Simulation summary

PBEsol+DMFT run on K2MnCl6 (potassium hexachloromanganate(IV)) in Fm-3m, Se substituting for Cl (Se_Cl), 1 in 24 finished: maximum dynamically screened moment of a d shell in the paramagnetic state = 3.249 μ_B, largest equal-time local magnetic moment of any d shell = 3.461 μ_B
PBEsol+DMFT run on Hf3Pd4 in R-3, neutral Hf-on-Pd antisite (Hf_Pd) (14-fold site), 28-atom cell finished: maximum dynamically screened moment of a d shell in the paramagnetic state = 0.022 μ_B, largest equal-time local magnetic moment of any d shell = 0.832 μ_B
PBEsol+DMFT run on AgCo2GaF8 in Cmmm, Pb substituting for Ag (Pb_Ag), 1 in 4 (remark: not the ground state) finished: maximum dynamically screened moment of a d shell in the paramagnetic state = 2.960 μ_B, largest equal-time local magnetic moment of any d shell = 2.968 μ_B
PBEsol+DMFT run on Heusler TaCo2Al, Li substituting for Al (Li_Al), 1 in 8 finished: maximum dynamically screened moment of a d shell in the paramagnetic state = 0.483 μ_B, largest equal-time local magnetic moment of any d shell = 1.454 μ_B
PBEsol+DMFT run on CsCrSe2 in R-3m finished: maximum dynamically screened moment of a d shell in the paramagnetic state = 3.287 μ_B, largest equal-time local magnetic moment of any d shell = 3.478 μ_B
PBEsol+DMFT run on YNi4In in F-43m, Co substituting for Ni, 1 in 16 finished: maximum dynamically screened moment of a d shell in the paramagnetic state = 0.589 μ_B, largest equal-time local magnetic moment of any d shell = 1.534 μ_B
PBEsol+DMFT run on Hf2V2C3 in C2/m, (001) facet, 10.0 Å film finished: maximum dynamically screened moment of a d shell in the paramagnetic state = 0.505 μ_B, largest equal-time local magnetic moment of any d shell = 1.842 μ_B, quasiparticle mass enhancement = 1.290
PBEsol+DMFT run on La2MnPd3Sb4 in C222 (remark: not the ground state) finished: maximum dynamically screened moment of a d shell in the paramagnetic state = 3.510 μ_B, largest equal-time local magnetic moment of any d shell = 3.646 μ_B